Task: estimate the r²SCAN+rVV10 result for the reaction SiH2(g) → SiH2* (addition to dangling bonds; one Si atom bonds to the bare site) at a bare C atom on otherwise H-terminated diamond (111) surface (a neighbouring C bears H, 0.88 nm² cell) (remark: a structure isn't fully relaxed).
Answer: zero-point correction to the reaction energy (from the separated reactants to the product) 0.15 eV

Q: What does r²SCAN+rVV10 give for the ligand transfer F* + SiH4 → H* + SiH3F, which hands H to a top Hf atom (originally bonded to 5 F and 3 O) on fluorinated m-HfO2(-111), F areal density 18.3 × 10¹⁴ cm⁻² (1.31 nm² cell) (remark: the product has a lower form; the starting site has a lower form; the surface is metastable, as it has a lower form)?
A: The zero-point correction to the reaction energy (from the separated reactants to the separated products) is 0.03 eV.